First-principles data

rhodium palladium germanide RhPdGe<sub>2</sub> [Pmc2<sub>1</sub>, orthorhombic]
functional: DFT-r2SCAN
average interband contribution to Im(ε) in the 800–2500 nm range: 21

Ti-Fe-Ni compound TiFe<sub>2</sub>Ni [P4/mmm, tetragonal]
functional: DFT-r2SCAN
average interband contribution to Im(ε) in the 800–2500 nm range: 29

Sc-Ti-Ru-Rh compound ScTiRuRh [P4mm, tetragonal]
functional: DFT-r2SCAN
average interband contribution to Im(ε) in the 800–2500 nm range: 43

BaPd2As2 [P4/mmm]
functional: DFT-r2SCAN
average interband contribution to Im(ε) in the 800–2500 nm range: 15

Zr2RuRh [P4/mmm]
functional: DFT-r2SCAN
average interband contribution to Im(ε) in the 800–2500 nm range: 27

Ti-Ta-Rh compound TiTaRh<sub>2</sub> [P4/mmm, tetragonal]
functional: DFT-r2SCAN
average interband contribution to Im(ε) in the 800–2500 nm range: 30

TiPd3In2 [Cmmm]
functional: DFT-r2SCAN
average interband contribution to Im(ε) in the 800–2500 nm range: 36

Ta-W-Mo compound TaW<sub>4</sub>Mo<sub>3</sub> [Pmmm, orthorhombic]
functional: DFT-r2SCAN
average interband contribution to Im(ε) in the 800–2500 nm range: 30

Rh-In-Sn compound Rh<sub>4</sub>In<sub>3</sub>Sn [I4/mmm, tetragonal]
functional: DFT-r2SCAN
average interband contribution to Im(ε) in the 800–2500 nm range: 14

SnLa<sub>6</sub>As<sub>2</sub>Se<sub>3</sub> [C2/m, monoclinic]
functional: r²SCAN+rVV10
average interband contribution to Im(ε) in the 800–2500 nm range: 4.6

thulium chromium silicide TmCr<sub>2</sub>Si<sub>2</sub> [I4/mmm, tetragonal]
functional: DFT-r2SCAN
average interband contribution to Im(ε) in the 800–2500 nm range: 20

scandium ruthenium carbide Sc<sub>3</sub>RuC<sub>4</sub> [C2/m, monoclinic]
functional: DFT-r2SCAN
average interband contribution to Im(ε) in the 800–2500 nm range: 15